At the r2SCAN+rVV10 level, CsZnCmS3 (Cmcm, No. 63) shows a theoretical minimum direct energy gap of 2.96 eV. According to r2SCAN+U, Ca2MnTiO6 (I4/m) has a formation energy per atom of -3.0 eV atom⁻¹.